Calculated properties

the aqueous cleavage of the Ge-O bond of Ge(OH)-OGeOH (a cluster model of GeO) by F⁻, 3 further explicit waters, etchant at 1 mol/L, associative path | B3LYP-D4/C-PCM (remark: this method missed its lab check; counts from a minimum that may not be reached) | rise in G at 25 °C evaluated between the same two points as the ωB97M-V barrier 57.3 kJ/mol